Calculated properties

Q: What does optB88-vdW//rev-vdW-DF2 give for aluminum-assisted abstraction RhCl(CO)2* + Al* → Rh(CO)2* + AlCl* on Rh(211) precovered with 5.6 Al per nm² (slab cell with a surface area of 1.07 nm²) (remark: the same calculation in rev-vdW-DF2 missed its lab check on clean surfaces' barriers; a ligand is bound by another atom than usual; an adsorbed state may be short-lived; it may split as it lands)?
A: The reaction barrier referenced to the separately adsorbed reactants is 0.19 eV.